Within DFT (LDA), ScB2N3 in Fmm2, No. 42 (remark: doubtful: it includes the strain energy of another functional's geometry) is found to have an E_form of -1.0 eV per atom.
Within SevenNet-0 (machine-learned potential), MgZn2CdO4 in Pm, No. 6 is found to have an E_form of -1.6 eV per atom.
HoV4Si8 in I4/mmm, No. 139 was studied in DFT-PBE, where its E_form equals -0.3 eV per atom.
Within PBE+D3(BJ), NaMgAs in P4/nmm, No. 129 is found to have an E_form of -0.6 eV per atom.
Within MACE-MPA-0+D3(BJ) (machine-learned potential), InGaS2 in P-6m2 is found to have an E_form of -0.7 eV per atom.
Within LAK, MgCuN in F-43m is found to have an E_form of 0.0 eV per atom.
Experimentally, MnCl2 (CdCl2 type, R-3m) has a formation enthalpy of -115.2 kcal/mol (298 K). MnCl2 in C2/m was studied in DFT (LDA) (remark: doubtful: it includes the strain energy of another functional's geometry), where its E_form equals -1.0 eV per atom.
Measurements on ZnO (zincite, P63mc) find a formation enthalpy of -348.3 kJ/mol (298 K). Within DFT-PBE, ZnO in P63mc, No. 186 is found to have an E_form of -1.4 eV per atom.
Within DFT-PBE, PtGe2 in Pnnm, No. 58 is found to have an E_form of -0.3 eV per atom.
Within PET-OMAD-S+D3(BJ) (machine-learned potential), Al4TeSeS2 in P3m1, No. 156 is found to have an E_form of -0.6 eV per atom.
InGa3N4 in P-6m2, No. 187 was studied in PET-OMat-S (machine-learned potential), where its E_form equals -0.1 eV per atom.
CoCuAl2 in P4mm, No. 99 was studied in DFT-PBE, where its E_form equals -0.2 eV per atom.
FeMoPAs in P3m1, No. 156 was studied in DFT-PBE (remark: doubtful: it includes the strain energy of another functional's geometry), where its E_form equals -0.3 eV per atom.
Within PET-MAD-S 1.6 (machine-learned potential), Hg5S4Se in R3m, No. 160 is found to have an E_form of -0.2 eV per atom.
Pt2SeTe3 in Pm, No. 6 was studied in PW91, where its E_form equals -0.3 eV per atom.
PrCrC2 in P41, No. 76 was studied in DFT-PBE, where its E_form equals 0.0 eV per atom.